According to DFT (PBEsol), MgV₂O₆ (magnesium metavanadate) (C2/m, no. 12) (-2.4% uniaxial strain along [100]) (remark: doubtful: a label or description may not fit the structure that was computed) has a longest distance from Mg to its first shell of neighbours of 2.190 Å and a mean transverse strain of 0.077 %.

At the r2SCAN meta-GGA level, NaLi₂Se₂S₇ (Imm2, no. 44) shows a formation energy of -0.50 eV/atom.

At the rev-vdW-DF2 level, YIn₂GaN₄ (P3m1, no. 156) shows a hole mass (harmonic mean over directions) of 0.530 m_e.

According to r2SCAN meta-GGA, Pt₂RhCu₃ (P4/mmm, no. 123) has a formation energy of -0.05 eV/atom.